Computed values

Q: What does r²SCAN+rVV10 give for Tl₂PtAs₂S₆ (#147)?
A: The effective mass of electrons in the (001) plane is 0.72 mₑ and the electron effective mass along the c axis is 1.1 mₑ.

Q: What does r²SCAN+rVV10 give for C2H6N6 (P21/c)?
A: The electron effective mass m_e* at 2° to [101̄] is 12 mₑ, the electron effective mass m* along a direction tilted 21° from the reciprocal axis a* is 19 mₑ and the electron effective mass along b is 34 mₑ.

Task: estimate the r²SCAN+rVV10 result for BaPuS₃ (#62).
Answer: electron effective mass along a 4.6 mₑ, electron effective mass along the c axis 6.3 mₑ and electron effective mass along b 6.8 mₑ

Task: estimate the r2SCAN result for Na₂Mg₂WO₆ (#12).
Answer: electron effective mass at 2° from the normal to the ab plane 9.5 mₑ and electron effective mass perpendicular to that direction 1.6 mₑ

Q: What does r²SCAN+U give for Na2Co2F7 (C2/m)?
A: The electron effective mass along a is 5.4 mₑ and the electron effective mass along b is 16 mₑ.

Task: estimate the r²SCAN+rVV10 result for Cs₂H₄TeO₆ (#15).
Answer: electron effective mass at 7° from the normal to the ab plane 0.45 mₑ, electron effective mass at 7° from the a axis 0.59 mₑ and electron effective mass along b 0.63 mₑ

Q: What does r²SCAN+rVV10 give for C₅HN₇ (#14)?
A: The electron effective mass m_e* at 15° to [101] is 1.2 mₑ, the electron effective mass m_e* at 2° to [101̄] is 6.4 mₑ and the electron effective mass along b is 9.1 mₑ.

Q: What does r²SCAN+rVV10 give for Fr5ClF4 (C2/m)?
A: The electron effective mass m* along a direction tilted 17° from the reciprocal axis a* is 0.33 mₑ, the electron effective mass along b is 0.34 mₑ and the electron effective mass m_e* at 17° from c is 0.35 mₑ.